Simulation summary

Calculations on defect chalcopyrite CdAl2Te4 with a fit to the RPA's screening (on r²SCAN's bands) yield a range-separation parameter of 1.14 Å⁻¹.
With HSE06 hybrid DFT, we obtain for potassium tetrafluoropalladate(II) (space group C2/m) a theoretical bandgap of 4.27 eV.
With r2SCAN meta-GGA, we obtain for CsCrSbO6 (space group Pmma) an enthalpy of formation of -1.80 eV/atom.
Calculations on Li7Ag2As3 (space group Imm2) with HSE06 hybrid DFT yield an enthalpy of formation of -0.62 eV/atom.
With r2SCAN meta-GGA, we obtain for NiAs-type platinum monobismuthide (space group P6_3/mmc) an intrinsic (phonon-limited) resistivity along the easy transport direction at 300 K of 10.42 μΩ·cm, a resistivity anisotropy ρ_max/ρ_min of 1.48, a phonon contribution to the resistivity at 77 K (Ziman formula, r2SCAN meta-GGA) of 2.60 μΩ·cm, a temperature coefficient of the phonon-limited resistivity at 300 K in r2SCAN of 0.34 % per K, a Drude mean free time of electrons at 300 K from the r2SCAN functional of 8.1 fs and a plasma energy ħω_p (r2SCAN) of 7.21 eV.
With r2SCAN meta-GGA, we obtain for Sc2TcAl (space group Fm-3m) an electrical resistivity due to phonon scattering at 300 K in the direction of highest conductivity, calculated with r²SCAN of 14.93 μΩ·cm, a ρ_max/ρ_min over crystal directions in r2SCAN of 1, a phonon contribution to the resistivity at 77 K (Ziman formula, r2SCAN meta-GGA) of 1.94 μΩ·cm, a temperature coefficient of the phonon-limited resistivity at 300 K in r2SCAN of 0.38 % per K, a Drude mean free time of electrons at 300 K from the r2SCAN functional of 14.5 fs and a plasma energy ħω_p (r2SCAN) of 4.75 eV.
Calculations on L21 Ru2TiGa with isotropic Eliashberg theory in PBEsol yield a Tc (isotropic Migdal–Eliashberg) of 1.1 K.
Calculations on cesium strontium chloride (space group Cmcm) with r²SCAN+rVV10 yield a magnetic moment per atom of 0.00 μB/atom.
Calculations on Na3HoCl6 (space group R3) with r2SCAN meta-GGA yield a D_calc of 2.87 g/cm^3 and a ΔE vs. competing phases of -8 meV/atom.
Calculations on Cs3Pt2Ge2Br (space group Cmcm) with r²SCAN+rVV10, from the Fermi surface yield a ⟨ħω_p⟩ of 2.43 eV.
With r2SCAN meta-GGA, we obtain for SrBiO2Cl (space group Cmcm) a D_calc of 6.03 g/cm^3, a ΔE vs. competing phases of -53 meV/atom and an E_coh of 4.44 eV/atom.
With r²SCAN+D4, we obtain for YAu2Cl7 (space group P1) (no spin) a D_calc of 4.51 g/cm^3.